Computed values

We ran DFT-r2SCAN on ScBe$_6$C$_4$ [R$\bar{3}$m, no. 166] and found that its total magnetic moment per atom is 0.00 μ_B/atom.
We ran r2SCAN+U on CuTiO3 [P1] and found that its total magnetic moment per atom is 0.00 μ_B/atom.
We ran r2SCAN0 on post-perovskite Al$_2$O$_3$ and found that its total magnetic moment per atom is 0.00 μ_B/atom.
When LaCuO3 [Cmme] is calculated with r2SCAN+U, the total magnetic moment per atom is 0.00 μ_B/atom.
We ran DFT-HSE06 on BaSrGaSbO$_6$ [F$\bar{4}$3m, no. 216] and found that its total magnetic moment per atom is 0.00 μ_B/atom.
We ran DFT-PBEsol on LiCa$_2$C$_6$S$_2$ [R3m, no. 160] and found that its total magnetic moment per atom is 0.00 μ_B/atom.
When CoBe$_4$B [R3m, no. 160] is calculated with DFT-r2SCAN, the total magnetic moment per atom is 0.00 μ_B/atom.
When Ca$_3$N$_2$ [R$\bar{3}$c, no. 167] is calculated with DFT-r2SCAN, the total magnetic moment per atom is 0.00 μ_B/atom.
When MgIn$_3$N$_4$ [P$\bar{4}$3m, no. 215] is calculated with r2SCAN+rVV10, the total magnetic moment per atom is 0.00 μ_B/atom.
We ran r2SCAN+U on VSbO4 [I41md] and found that its total magnetic moment per atom is 0.33 μ_B/atom.
When Y$_2$TeSe$_2$ [Immm, no. 71] is calculated with HSE06+D3, the total magnetic moment per atom is 0.00 μ_B/atom.
When TlLuTe$_2$ [R$\bar{3}$m, no. 166] is calculated with r2SCAN+rVV10, the total magnetic moment per atom is 0.00 μ_B/atom.
When CaAlO(BO3) [P63] is calculated with DFT-r2SCAN, the total magnetic moment per atom is 0.00 μ_B/atom.
When SrIn$_2$SbAs [P$\bar{3}$m1, no. 164] is calculated with HSE06+D3, the total magnetic moment per atom is 0.00 μ_B/atom.
We ran DFT-HSE06 on ZnGe$_3$As$_2$ [I$\bar{4}$m2, no. 119] and found that its total magnetic moment per atom is 0.00 μ_B/atom.
We ran r2SCAN+rVV10 on AgI [F$\bar{4}$3m, no. 216] and found that its total magnetic moment per atom is 0.00 μ_B/atom.
When LiPaTcBi [F$\bar{4}$3m, no. 216] is calculated with DFT-HSE06, the total magnetic moment per atom is 0.00 μ_B/atom.
We ran DFT-r2SCAN on TiNi$_8$Ga$_3$ [Pmma, no. 51] and found that its total magnetic moment per atom is 0.00 μ_B/atom.
We ran DFT-r2SCAN on M-type YTaO$_4$ and found that its total magnetic moment per atom is 0.00 μ_B/atom.
We ran r2SCAN+rVV10 on InPSe₂Zn₂ [R3m] and found that its total magnetic moment per atom is 0.00 μ_B/atom.
When SrAlSn [P6$_3$/mmc, no. 194] is calculated with DFT-r2SCAN, the total magnetic moment per atom is 0.00 μ_B/atom.
We ran DFT-r2SCAN on NaW$_2$N$_3$ [P6$_3$/mmc, no. 194] and found that its total magnetic moment per atom is 0.00 μ_B/atom.
When InSnO2 [I4mm] is calculated with DFT-r2SCAN, the total magnetic moment per atom is 0.00 μ_B/atom.
When TlYSe$_4$ [I4/mcm, no. 140] is calculated with r2SCAN+rVV10, the total magnetic moment per atom is 0.00 μ_B/atom.
When Pr$_2$MgNiO$_6$ [P2$_1$/c, no. 14] is calculated with DFT-PBEsol (remark: 4f moments left out), the total magnetic moment per atom is 0.00 μ_B/atom.
We ran r2SCAN+rVV10 on Y$_3$C$_{12}$P$_2$ [R$\bar{3}$m, no. 166] and found that its total magnetic moment per atom is 0.00 μ_B/atom.
We ran DFT-r2SCAN on rhombohedral Lu$_6$MoO$_{12}$ and found that its total magnetic moment per atom is 0.00 μ_B/atom.
We ran DFT-r2SCAN on AgScO2 [P63/mmc] and found that its total magnetic moment per atom is 0.00 μ_B/atom.
We ran DFT-r2SCAN on Mg13GeO12 [R-3m] and found that its total magnetic moment per atom is 0.00 μ_B/atom.
When PbAl2O4 [Ama2] is calculated with DFT-r2SCAN, the total magnetic moment per atom is 0.00 μ_B/atom.
When YCoC$_2$ [Amm2, no. 38] is calculated with DFT-r2SCAN, the total magnetic moment per atom is 0.00 μ_B/atom.
We ran DFT-r2SCAN on Zn$_2$SnON$_2$ [I$\bar{4}$m2, no. 119] and found that its total magnetic moment per atom is 0.00 μ_B/atom.